Calculated properties

hexagonal Na$_{2}$AgInSe$_{2}$ [P$\bar{6}$m2], on the lattice of Na2AgAuSe2
functional: r2SCAN
N(E) within ~0.2 eV of E$_{F}$: 0.262 states/eV per atom

orthorhombic CsMgZn$_{3}$P$_{3}$ [Pmm2]
functional: MACE-MPA-0 (machine-learned potential)
min. optical phonon freq. at Γ (imag. as negative): 41.39 cm^-1

Si3SnO6 [R-3m]
functional: PBEsol
volume: 11.5 Å³ per atom

tetragonal Cs$_{2}$HfBr$_{5}$I [I4mm], +2% uniaxial strain along [110], other dimensions held
functional: r²SCANh
theoretical E$_{g}$^dir: 3.800 eV

rhombohedral ordered LuTe$_{0.5}$S$_{0.5}$ [R$\bar{3}$m]
functional: SevenNet-l3i5 (machine-learned potential)
min. optical phonon freq. at Γ (imag. as negative): 83.61 cm^-1

VPt [P4/mmm]
functional: PET-OMat-S (machine-learned potential)
remark: without LO-TO splitting
highest phonon wavenumber at q = 0 (without LO–TO splitting): 216 cm^-1

Sc2ZrN3 [Immm], -1.5% uniaxial strain along [010], other dimensions held
functional: SevenNet-l3i5 (machine-learned potential)
min. optical phonon freq. at Γ (imag. as negative): 171.4 cm^-1

TiNbCr4 [F-43m]
functional: PBEsol
E$_{f}$: -0.10 eV per atom

tetragonal ZnPd$_{5}$As [P4/mmm]
functional: PBEsol
min. optical phonon freq. at Γ (imag. as negative): 89.94 cm^-1

hexagonal LaCu$_{2}$Ga$_{3}$ [P6/mmm]
functional: AM05
stiffness matrix element C33: 199.9 GPa
stiffness matrix element C44: 75.37 GPa
isotropic Poisson ratio (VRH): 0.274
longitudinal wave speed c$_{L}$ in a polycrystal: 4.790 km/s
shear sound speed (polycrystalline): 2.673 km/s
Debye characteristic temperature from elastic data: 345.7 K

PtIn6 [P4/mmm]
functional: PBEsol
E$_{f}$: -0.14 eV per atom

TaNbSiGe [Pmm2]
functional: HSE03
theoretical VBM–CBM gap: 0.00 eV